First-principles data

| crystal | method | remark | log10 of the forward rate constant in s⁻¹ (200 °C) | log10 of the forward rate constant in s⁻¹ (300 °C) | log10 of the forward rate constant in s⁻¹ (400 °C) | log10 of the backward rate constant in s⁻¹ (300 °C, per site at unit coverages) |
|---|---|---|---|---|---|---|
| the reaction CH2CH* → CH2C* + H* on Al/Ru-terminated RuAl(110) | harmonic transition-state theory on rev-vdW-DF2 | this method missed its lab check on barriers | 10.8 | 11.3 | 11.6 | 6.4 |